Simulation summary

With PET-OMat-S (machine-learned potential), we obtain for the (110) surface of Sc5Pd4Zn (P4/mmm) (9.2 Å film) a surface energy of 1.1 J/m^2.

Calculations on the (001) surface of BaHfSe3 (Cmcm) (10.4 Å film) with HSE yield a surface energy of 0.3 J/m^2.

With optPBE-vdW, we obtain for a (0 1 0)-oriented Ca3 Cu2 O5 surface (Immm) (5.7 Å thin film) (remark: doubtful: it includes the strain energy of another functional's geometry) a surface energy of 1.2 J/m^2.

Calculations on a (0 1 0)-oriented Cs1 O3 V1 surface (Pbcm) (18.2 Å thin film) with PET-OMat-S+D3(BJ) (machine-learned potential) yield a surface energy of 0.2 J/m^2.

With HSE12s, we obtain for a (1 0 0)-oriented Ni2 Sc1 Zr2 surface (P4/mbm) (3.6 Å thin film) (remark: doubtful: it includes the strain energy of another functional's geometry) a surface energy of 1.8 J/m^2.

Calculations on a (1 1 0)-oriented Ag1 Sc1 Zn2 surface (Fm-3m) (9.0 Å thin film) with PET-OMat-S (machine-learned potential) yield a surface energy of 1.1 J/m^2.

With HSE, we obtain for a (1 1 0)-oriented Fe1 Mn2 Ni2 Pt1 surface (P4mm) (5.8 Å thin film) (remark: doubtful: it includes the strain energy of another functional's geometry) a surface energy of 1.8 J/m^2.

Calculations on the (11-20) surface of AgInSe2 (P3m1) (4.3 Å film) with GGA-PBEsol yield a surface energy of 0.2 J/m^2.

With MACE-MPA-0 (machine-learned potential), we obtain for a (1 0 0)-oriented Mg2 Sc1 Zn1 surface (I4/mmm) (6.8 Å thin film) a surface energy of 1.0 J/m^2.

With MACE-MPA-0 (machine-learned potential), we obtain for the (101) surface of Ba5CaMg4 (P4/mmm) (12.7 Å film) a surface energy of 0.4 J/m^2.

With r²SCAN+rVV10, we obtain for the (100) surface of LuCo2Ge2 (I4/mmm) (5.8 Å film) a surface energy of 2.3 J/m^2.

Calculations on a (1 0 0)-oriented Cu1 O3 Y1 surface (Pnma) (9.3 Å thin film) with GGA-PBEsol yield a surface energy of 1.1 J/m^2.